DFT results

low-density a-InGaZnO4 (ρ = 4.75 g/cm³), O atom (bonded to 2 In and 1 Ga; 3.21 Å from the defect) at an O vacancy (charge +2; the missing O was bonded to 2 In and 1 Ga; nearest metals Ga at 2.0 Å, In at 2.4 Å, Zn at 2.8 Å, Ga at 2.8 Å and In at 2.8 Å) by r²SCAN (remark: not checked against measurements; a learned potential made the glass; includes a lasting rearrangement of the glass; without the cell's charged background, about 0.2 eV higher per unit of positive charge; with the core hole its sign may differ) -> O 1s BE shift (initial state only) vs. mean O BE of the defect-free film 0.02 eV, initial-state O 1s core-level binding energy shift relative to the same atom in the defect-free structure 0.32 eV